Simulation summary

At the r2SCAN level, V2WSi6 [C222] (+2% uniaxial strain along [001]) shows a calculated band gap of 0.00 eV.
According to HISS+SOC, Cu9In2Ge [P4/mmm] (-1% biaxial strain in the (110) plane) has a calculated band gap of 0.00 eV.